Calculated properties

formula  case  method  shortest Li–Sb bond length, q = -1 [Å]  Δr(Li) from the lattice site, q = -1 [Å]
aluminium antimonide  Li on the Al site  DD-RSH-CAM  2.59  0.14